We ran DFT-r2SCAN on NbTaHf4Se6Te6 (P1, triclinic) (remark: doubtful: it includes the strain energy of another functional's geometry) and found that its energy of mixing from Hf2TaSe3Te3 and Hf2NbSe3Te3 in the Cm structure is -1.060 meV/atom.